DFT results

Crystal & Space group & Case & Functional & Remark & P–H bond length at the defect (64-site supercell, single k-point) [angstrom] & net integrated spin magnetization [μ_B] \\
\hline
ZnTe & F-43m & P on Te's site next to interstitial H, charge 0, C3v symmetry & r²SCAN & the defect has a further local mode, which wasn't calculated & 1.431 & 0 \\